Simulation summary

Calculations on Sc2InGa2N5 in P-1 (P-1 order with 56% unlike pairs) with DFT (PBEsol) (remark: doubtful) yield a hole mass (harmonic mean over directions) of 0.834 m_e. With DFT (PBEsol), we obtain for YAlGeO5 in Pbam (remark: doubtful) a hole mass (harmonic mean over directions) of 1.302 m_e. With DFT (PBEsol), we obtain for Ti3WN6 in Cmc21 a hole mass (harmonic mean over directions) of 1.167 m_e. Calculations on IrAsS in Pmn2$_{1}$ with DFT (r2SCAN) yield a hole mass (harmonic mean over directions) of 0.452 m_e and a median energy of the optical transitions of 4.378 eV. With MS-PBEl, we obtain for InGaAlSb$_{3}$ in Cm a hole mass (harmonic mean over directions) of 0.080 m_e. With DFT (PBEsol), we obtain for MgLa$_{2}$ZrO$_{6}$ in R$\bar{3}$ (+1.5% biaxial strain in the (0001) plane) a hole mass (harmonic mean over directions) of 1.102 m_e, a median energy of the optical transitions of 7.946 eV, an energy relative to the unstrained cell of 5.913 meV/atom and a mean in-plane stress, positive in tension of 5.076 GPa. Calculations on CO$_{2}$ (carbon dioxide) in Pnma with rVV10 yield a hole mass (harmonic mean over directions) of 3.663 m_e. Calculations on CdLi$_{2}$SiTe$_{4}$ in I$\bar{4}$2m with AM05 (remark: doubtful) yield a hole mass (harmonic mean over directions) of 0.972 m_e.